Calculated properties

Q: What does r2SCAN give for Nd11Cu4In9 (space group Cmmm)?
A: The density is 7.58 g/cm^3, the signed distance to the hull of all other phases (positive above) is 0 meV/atom and the density of states at the Fermi energy is 0.67 per eV per atom.

Task: estimate the r²SCAN+rVV10 result for InTeSe (space group P21/c).
Answer: density 5.80 g/cm^3, signed distance to the hull of all other phases (positive above) 105 meV/atom and cohesive energy 3.01 eV atom⁻¹

Q: What does OFR2 give for Ni3Zn (space group I4/mmm)?
A: The density is 9.21 g/cm^3 and the density of states at the Fermi energy is 1.20 per eV per atom.

Q: What does r2SCAN give for ErIrIn (space group P-62m)?
A: The density is 12.65 g/cm^3, the signed distance to the hull of all other phases (positive above) is 7 meV/atom and the density of states at the Fermi energy is 0.58 per eV per atom.